A neutral vacancy on the tellurium sublattice (V_{Te}) (site 4 of 6) in HgZn2Te3 in Cm, No. 8 (36 atoms per supercell) was studied in HSE, where its calculated widest gap near the Fermi level equals 1.705 eV and its calculated gap between filled and empty levels equals 1.705 eV.
The neutral nitrogen self-interstitial (N_{i}) in Sc3In2Al3N8 in P2/m, No. 10 (32-atom cell, chemical potentials of the pure elements) was studied in PET-OMat-S+D3(BJ) (machine-learned potential), where its formation energy equals 3.29 eV.